First-principles data

We ran hybrid DFT (HSE06) on YTi2Ru3 (P4/mmm) and found that its calculated band gap Eg is 0.0 eV.
When Co2NiSi3P6 (C2) (+1.2% biaxial strain in the (010) plane) is calculated with DFT (r2SCAN), the average volume per atom is 17 Å^3/atom.